Computed values

α-quartz SiO2, H–H complex (H_{i}–H_{i}), charge -1, spin 1/2, about C2 symmetry, nucleus: H with 1 H at 1.39 Å and 1 Si at 1.63 Å, part of the defect and with the most spin, mean of 2 alike; PBEsol on HSE06 geometries (remark: this charge is never the stable one); isotropic component of the ¹H hyperfine tensor 602 MHz; axial component b of the ¹H hyperfine tensor (with A∥ = a + 2b) 5.82 MHz; atomic spin population (Voronoi partitioning) 0.381 electrons
diamond cubic Si, Fe–H complex (Fe_{i}–H_{i}), charge +2, spin 3/2, about Cs symmetry, nucleus: H with 2 Si at 1.59 to 1.60 Å, part of the defect, 3.39 Å from the atom with the most spin; PBEsol on HSE06 geometries; isotropic component of the ¹H hyperfine tensor 0.99 MHz; axial component b of the ¹H hyperfine tensor (with A∥ = a + 2b) 1.18 MHz; atomic spin population (Voronoi partitioning) -0.004 electrons
4H-SiC, C–H complex (C_{i}–H_{i}), 4H polytype, charge 0, spin 1/2, about Cs symmetry, nucleus: H with 1 C at 1.09 Å, part of the defect, 2.04 Å from the atom with the most spin; r2SCAN on HSE06 geometries; isotropic component of the ¹H hyperfine tensor -7.19 MHz; axial component b of the ¹H hyperfine tensor (with A∥ = a + 2b) 3.63 MHz; atomic spin population (Voronoi partitioning) 0.004 electrons
h-BN (space group P63/mmc), interstitial H, at the measured lattice, charge 0, spin 1/2, about C3v symmetry, nucleus: H with 1 B at 1.37 Å, part of the defect and with the most spin; PBEsol on HSE06 geometries (remark: this charge is never the stable one); isotropic component of the ¹H hyperfine tensor 816 MHz; axial component b of the ¹H hyperfine tensor (with A∥ = a + 2b) 6.97 MHz; atomic spin population (Voronoi partitioning) 0.385 electrons
sinoite (Si2N2O), N–H complex (N_{O}–H_{i}), charge -1, spin 1/2, about Cs symmetry, nucleus: H with 1 N at 1.03 Å, part of the defect, 2.42 Å from the atom with the most spin; r2SCAN on HSE06 geometries (remark: this charge is never the stable one); isotropic component of the ¹H hyperfine tensor 166 MHz; axial component b of the ¹H hyperfine tensor (with A∥ = a + 2b) 1.11 MHz; atomic spin population (Voronoi partitioning) 0.093 electrons
α-Al2O3, N–H complex (N_{O}–H_{i}), charge +1, spin 1/2, about C1 symmetry, nucleus: H with 1 N at 1.03 Å, part of the defect, 1.03 Å from the atom with the most spin; DD-PBE0 on HSE06 geometries; isotropic component of the ¹H hyperfine tensor -45.7 MHz; axial component b of the ¹H hyperfine tensor (with A∥ = a + 2b) 25.0 MHz; atomic spin population (Voronoi partitioning) 0.034 electrons
InGaZnO4 (space group P2/m), interstitial F next to interstitial H, Ga and Zn ordered in rows, charge +1, spin 1/2, about C1 symmetry, nucleus: H with 1 O at 0.97 Å, part of the defect, 5.74 Å from the atom with the most spin; PBEsol on HSE06 geometries (remark: a lower, rearranged state exists); isotropic component of the ¹H hyperfine tensor -0.24 MHz; axial component b of the ¹H hyperfine tensor (with A∥ = a + 2b) 0.82 MHz; atomic spin population (Voronoi partitioning) 0.000 electrons
monoclinic ZrO2 (space group P21/c), C–H complex (C_{O}–H_{i}), charge 0, spin 1/2, on the O site with 3 Zr at a mean 2.09 Å, about C1 symmetry, nucleus: H with 1 C at 1.10 Å and 1 Zr at 2.25 Å, part of the defect, 1.1 Å from the atom with the most spin; HSE06 (remark: this charge is never the stable one); isotropic component of the ¹H hyperfine tensor -36.6 MHz; axial component b of the ¹H hyperfine tensor (with A∥ = a + 2b) -15.9 MHz; atomic spin population (Voronoi partitioning) 0.064 electrons; local s-channel spin population (PAW-sphere projection) -0.009 electrons; local p-channel spin population (PAW-sphere projection) 0.006 electrons
monoclinic HfO2, Al–H complex (Al_{Hf}–H_{i}), charge -1, spin 1/2, about C1 symmetry, nucleus: H with 1 O at 0.97 Å and 1 Hf at 2.56 Å, part of the defect, 2.56 Å from the atom with the most spin; r2SCAN on HSE06 geometries (remark: this charge is never the stable one); isotropic component of the ¹H hyperfine tensor 2.51 MHz; axial component b of the ¹H hyperfine tensor (with A∥ = a + 2b) 1.73 MHz; atomic spin population (Voronoi partitioning) 0.006 electrons
β-Si3N4, vacancy–H complex (v_{N}–H_{i}), charge +1, spin 1/2, on the N site with 3 Si at a mean 1.73 Å, about Cs symmetry, nucleus: H with 1 Si at 1.54 Å, part of the defect, 2.18 Å from the atom with the most spin; PBEsol on HSE06 geometries (remark: this charge is never the stable one); isotropic component of the ¹H hyperfine tensor 80.4 MHz; axial component b of the ¹H hyperfine tensor (with A∥ = a + 2b) 20.7 MHz; atomic spin population (Voronoi partitioning) 0.205 electrons
2H-AlN, H–H complex (H_{i}–H_{i}), charge -1, spin 1/2, about C3v symmetry, nucleus: H with 3 Al at 1.75 to 1.76 Å, part of the defect, 2.22 Å from the atom with the most spin; HSE06 (remark: this charge is never the stable one); isotropic component of the ¹H hyperfine tensor 5.46 MHz; axial component b of the ¹H hyperfine tensor (with A∥ = a + 2b) 3.95 MHz; atomic spin population (Voronoi partitioning) 0.001 electrons; local s-channel spin population (PAW-sphere projection) 0.001 electrons
β-Ga2O3, C–H complex (C_{O}–H_{i}), charge 0, spin 1/2, on the O site with 3 Ga at a mean 1.91 Å, about Cs symmetry, nucleus: H with 1 C at 1.08 Å, part of the defect, 1.08 Å from the atom with the most spin; r2SCAN on HSE06 geometries (remark: this charge is never the stable one); isotropic component of the ¹H hyperfine tensor -43.5 MHz; axial component b of the ¹H hyperfine tensor (with A∥ = a + 2b) -15.5 MHz; atomic spin population (Voronoi partitioning) 0.046 electrons
A-La2O3, vacancy–H complex (v_{O}–H_{i}), charge -2, spin 3/2, on the O site with 4 La at a mean 2.39 Å, about C3v symmetry, nucleus: H with 4 La at 2.33 to 2.44 Å, part of the defect, 3.63 Å from the atom with the most spin; r2SCAN on HSE06 geometries (remark: the ground state is unsure); isotropic component of the ¹H hyperfine tensor -4.56 MHz; axial component b of the ¹H hyperfine tensor (with A∥ = a + 2b) 1.81 MHz; atomic spin population (Voronoi partitioning) 0.306 electrons
cubic GaAs, H interstitial defect, charge 0, spin 1/2, about C3v symmetry, nucleus: H with 1 Ga at 1.68 Å and 1 As at 1.71 Å, part of the defect, 1.71 Å from the atom with the most spin; PBEsol on HSE06 geometries (remark: this charge is never the stable one); isotropic component of the ¹H hyperfine tensor 27.0 MHz; axial component b of the ¹H hyperfine tensor (with A∥ = a + 2b) 12.1 MHz; atomic spin population (Voronoi partitioning) 0.114 electrons
HfSiO4 (space group I41/amd), N on O's site next to interstitial H, charge -1, spin 1/2, about C1 symmetry, nucleus: H with 1 N at 1.03 Å and 1 Hf at 2.39 Å, part of the defect, 2.98 Å from the atom with the most spin; PBEsol on HSE06 geometries (remark: this charge is never the stable one; not a gapped ground state in this method); isotropic component of the ¹H hyperfine tensor 4.50 MHz; axial component b of the ¹H hyperfine tensor (with A∥ = a + 2b) 2.00 MHz; atomic spin population (Voronoi partitioning) 0.011 electrons
diamond (C), H interstitial defect, charge 0, spin 1/2, about D3d symmetry, nucleus: H with 2 C at 1.13 Å, part of the defect, 1.13 Å from the atom with the most spin; DD-PBE0 on HSE06 geometries; isotropic component of the ¹H hyperfine tensor -105 MHz; axial component b of the ¹H hyperfine tensor (with A∥ = a + 2b) 76.6 MHz; atomic spin population (Voronoi partitioning) 0.113 electrons